First-principles data

Sc2TaVO8 (I-4), -1.5% biaxial strain in the (001) plane by r2SCAN meta-GGA (remark: doubtful) -> hole eff. mass (directional harmonic avg.) 2.256 m0, E(ε) − E(0) 6.469 meV/atom
NaAsF6 (R-3, rhombohedral) by r2SCAN+rVV10+SOC (remark: doubtful) -> hole eff. mass (directional harmonic avg.) 6.267 m0
TiO2 (P3221, trigonal), fixed SnO2 cell by GGA-PBEsol (remark: doubtful) -> hole eff. mass (directional harmonic avg.) 2.105 m0 [observed: unstrained TiO2 (anatase, I41/amd): hole mass = 0.8 m_e (298 K)]
ordered Cd0.75Zn0.25Se (P21, monoclinic), ε_[001] = +1.5%, uniaxial by r2SCAN+D4 -> hole eff. mass (directional harmonic avg.) 0.282 m0
NaLaPb2O6 (I-42m, tetragonal), fixed NaLaTi2O6 cell by r2SCAN meta-GGA -> hole eff. mass (directional harmonic avg.) 0.542 m0
cubic BaTiO3 (Pm-3m), +2% biaxial strain in the (001) plane by GGA-PBE (remark: doubtful) -> hole eff. mass (directional harmonic avg.) 1.200 m0
BaSrZr2O6 (Imm2), -3% biaxial strain in the (010) plane by revPBE (remark: doubtful) -> hole eff. mass (directional harmonic avg.) 2.304 m0
ordered Sn0.2Si0.8C (I-4m2, tetragonal), -1.5% (100) biaxial strain by GFN1-xTB (tight binding) -> hole eff. mass (directional harmonic avg.) 0.810 m0, E(ε) − E(0) 7.485 meV/atom, mean biaxial stress (tension positive) -6.955 GPa